{"formula": "Sc2SeS", "sg": "P6_3/mmc", "xc": "DFT-LDA", "heat of formation [eV per atom]": -2.09}
{"formula": "lithium tetraselenophosphate", "sg": "P-43m", "xc": "SevenNet-0 (machine-learned potential)", "heat of formation [eV per atom]": -0.79}
{"formula": "CdZn3S2Se2", "sg": "Amm2", "xc": "r²SCAN", "heat of formation [eV per atom]": -0.86}
{"formula": "HgN2", "sg": "C2/m", "xc": "GGA-PBEsol", "heat of formation [eV per atom]": 0.11}
{"formula": "AlLaZnIn2", "sg": "I-4m2", "xc": "GGA-PBEsol", "heat of formation [eV per atom]": -0.31}
{"formula": "BNbO4", "sg": "F-43m", "xc": "WC", "heat of formation [eV per atom]": -2.55}
{"formula": "TaTiN2", "sg": "Pmma", "xc": "r²SCAN", "heat of formation [eV per atom]": -1.33}
{"formula": "Ag2B2SSe3", "sg": "C2", "xc": "DFT-LDA", "heat of formation [eV per atom]": -0.13}
{"formula": "In3Al2As2Sb3", "sg": "R3m", "xc": "HSE", "heat of formation [eV per atom]": -0.27}
{"formula": "AGS", "sg": "R-3m", "xc": "HSE", "remark": "doubtful: it includes the strain energy of another functional's geometry", "heat of formation [eV per atom]": -0.47, "experimental value": "AgGaS2 (I-42d): formation enthalpy = -302.8 kJ/mol (298 K, EMF)"}
{"formula": "Ti3NbMoSi3", "sg": "P4mm", "xc": "optB86b-vdW", "remark": "doubtful: it includes the strain energy of another functional's geometry", "heat of formation [eV per atom]": -0.35}
{"formula": "Ge3SeS5", "sg": "R3", "xc": "MS2", "remark": "doubtful: it includes the strain energy of another functional's geometry", "heat of formation [eV per atom]": -0.28}